Calculated properties

Task: estimate the r2SCAN+rVV10 result for Ni2V2O7 in P2_1/c.
Answer: calculated band gap 2.00 eV

Task: estimate the r2SCAN+rVV10 result for BaMg2Sb2 in P-3m1.
Answer: heat of formation -0.96 eV atom⁻¹

Q: What does r²SCAN give for the (001) surface of Ta3Co2Ga2 in I4/mmm?
A: The surface formation energy is 0.88 J/m^2.

Task: estimate the r²SCAN result for Ti2V4Ge3C4 in P-6m2.
Answer: calculated density 6.12 g/cm³, decomposition energy ΔEd (compound minus competing phases) 32 meV per atom, cohesive energy 6.00 eV atom⁻¹ and Fermi-level density of states 0.44 per eV per atom

Task: estimate the r²SCAN result for the K2PdSi5S12(1 0 0) surface in P4/nbm.
Answer: E_vac − E_VBM 5.00 eV

Task: estimate the r²SCAN result for Ca3La2Sb3O14 in C2/m.
Answer: V/N 13.7 Å^3/atom

Q: What does r²SCAN give for Nb3Sn2C2 in R-3m?
A: The magnetic moment per atom is 0.00 μ_B/atom.

Task: estimate the r²SCAN result for L12-ordered Pt3Cu.
Answer: calculated density 18.67 g/cm³, decomposition energy ΔEd (compound minus competing phases) -17 meV per atom, cohesive energy 5.37 eV atom⁻¹ and Fermi-level density of states 0.79 per eV per atom